DFT results

α-cristobalite SiO2(101) with 4.9 single silanols per nm², reaction O-Ru(C5H5)* + H2 → O-RuH* + CpH (co-reactant's ligand exchange; following O-H* + RuCp2 → O-Ru(C5H5)* + CpH; the grafted Ru is bonded to one O and one OH of the surface), 1.63 nm² cell by transition-state theory on r²SCAN+rVV10 (remark: this method missed its lab check on barriers; a spin crossing wasn't calculated; the products lie above the transition state) -> log10 of the reaction rate per free site in s⁻¹ from the gas at 1 Torr and 100 °C -12.4, log10 of the reaction rate per free site in s⁻¹ from the gas at 1 Torr and 200 °C -9.1, log10 of the reaction rate per free site in s⁻¹ from the gas at 1 Torr and 300 °C -6.9, log10 of the reaction rate per free site in s⁻¹ from the gas at 1 Torr and 400 °C -5.4, log10 of the rate constant in s⁻¹ from the adsorbed state at 100 °C -7.6, log10 of the rate constant in s⁻¹ from the adsorbed state at 200 °C -3.3